First-principles data

Crystal & Space group & Case & Theory & Remark & Highest zone-center phonon frequency [cm⁻¹] \\
\hline
V₂Ba₂Se₂OF₂ & I4/mmm & -0.75% uniaxial strain along [100] & r²SCAN & not the ground state; without LO-TO splitting & 377 \\